## gaseous WCp(NO), name: (cyclopentadienyl)(nitrosyl)tungsten
ωB97M-V//ωB97X-D3(BJ) results
remark: not checked against measurements; spin-contaminated
anion vertical detachment energy: 1.50 eV

## hydroxylated monoclinic HfO2(-111), with 2.3 terminal OH and 2.3 bridging OH per nm², surface Hf atom (bonded to 7 O; 1.5 Å below the adsorbate-free surface's top heavy atom) beside intact adsorbed O3, coverage 0.76 per nm²
r²SCAN on r²SCAN+rVV10 geometries results
Bader charge of Hf (ground state): 2.69 e
Bader charge of Hf (with the core hole, counting its charge): 2.82 e

## F migration toward the Si-terminated (10-12) face of TaSi2 from below, 1.0 F atoms/nm², from the lowest-energy site at a depth of 2.15–4.3 Å to the lowest-energy site within 2.15 Å below the surface
RPBE on rescaled rev-vdW-DF2 geometries results
remark: not checked against measurements; a host atom moved far off its site; the saddle leads to a state with a displaced host atom
overall barrier (without zero-point energy): 0.66 eV

## isolated neutral Rh–Lu atom pair, lowest-energy state found, zero impact parameter, as a function of c.m. collision energy
scalar-relativistic PBE0 results
remark: not checked against measurements
distance of closest approach (at 1 eV): 1.690 Å
distance of closest approach (at 3 eV): 1.642 Å
distance of closest approach (at 10 eV): 1.529 Å
distance of closest approach (at 30 eV): 1.366 Å
distance of closest approach (at 100 eV): 1.143 Å
distance of closest approach (at 300 eV): 0.931 Å

## 4-formula-unit SrTiO3 perovskite supercell with 1 La substituted for Sr and 1 Al for Ti, lowest-energy configuration found, (001) film under 0% biaxial strain, space group P1, pseudocubic axes with a ≤ b
LDA results
remark: the same calculation in r2SCAN+rVV10 missed its lab check; for one orientation of the dopants; the cell is polar, so this may be a frozen ferroelectric's response; r2SCAN+rVV10 missed a lab check of how strain shifts anatase's soft mode; omits the quantum motion that keeps real SrTiO3 non-polar
soft-mode frequency along a: 92 cm-1
soft-mode frequency along b: 100 cm-1
soft-mode frequency along c: 172 cm-1
soft-mode share of the ionic permittivity along a: 0.21
soft-mode share of the ionic permittivity along b: 0.31
soft-mode share of the ionic permittivity along c: 0.38

## aqueous-phase scission by HCl of the Ga–N linkage in the [Ga(OH)3–NH2]⁻ cluster representing GaN in basic solution, 3 additional explicit water molecules, 1 M preassociated etchant, incoming ligand binds to the metal first
B3LYP-D4/C-PCM results
remark: this method missed its lab check; the metal has fewer neighbors than in many solids, so may react far more easily than its film; the metal may hold too few waters; ωB97M-V's barriers on metals are below measured ones
Gibbs energy rise at 25 °C (between the two points that set ωB97M-V's barrier): 30.0 kJ/mol

## Ga2O3 with an amorphous structure, O atom (bonded to 4 Ga at 1.94 to 2.13 Å), pristine structure from quench run 4
r2SCAN results
remark: such values missed their lab check; a learned potential made the glass
quadrupole coupling C_Q of ¹⁷O: -3.07 MHz
field-gradient asymmetry η: 0.27

## COH on Si-terminated NbSi2(10-12)
optB88-vdW//rev-vdW-DF2 results
remark: the same calculation in rev-vdW-DF2 missed its lab check
formation energy (against CH4(g), H2O(g) and H2(g)): 1.78 eV

## HNEtMe adsorbed on bare CoSi2(111), ending in a Si-Co-Si trilayer, coverage 0.91 per nm², intact
r²SCAN+rVV10 results
remark: not checked against measurements
adsorption energy (negative if bound): -1.57 eV

## Ir2BaB2 (space group I4/mmm), at the r2SCAN equilibrium geometry
HSE06 results
ballistic conductance per area (across the (001) plane): 0.169 ×10¹⁵ S/m²
ballistic conductance per area (across the (100) plane): 0.240 ×10¹⁵ S/m²
ballistic conductance per area (across the (110) plane): 0.266 ×10¹⁵ S/m²
ballistic conductance per area (across the (101) plane): 0.237 ×10¹⁵ S/m²
ballistic conductance per area (across the (111) plane): 0.262 ×10¹⁵ S/m²

## α-cristobalite SiO2(101) with 4.9 single silanols per nm², surface O atom (bonded to Si, and to Ga of the adsorbate; 0.3 Å below the adsorbate-free surface's top heavy atom) beside the adsorbed product of the step Ga-O-H* + Hf(NMe2)4 → Ga-O-Hf(NMe2)3* + HNMe2 (earlier: GaMe3 binds at O-H and loses Me as CH4, then H2O replaces the grafted group's Me with OH, releasing CH4 (twice)), coverage 0.61 per nm²
r²SCAN on r²SCAN+rVV10 geometries results
remark: the product may have lower forms
Bader charge of O (ground state): -1.49 e
Bader charge of O (with the core hole, counting its charge): -0.83 e

## amorphous-phase Nb2O5, one Ar atom, site of lowest insertion energy in one supercell, nearest atom of the unperturbed glass 2.73 Å from its center, tightest contact Ar–O 2.88 Å
r²SCAN+rVV10 results
remark: not checked against measurements; a learned potential made the glass
solution energy (from the free gas, negative if bound): 0.05 eV
zero-point correction to the solution energy: 0.02 eV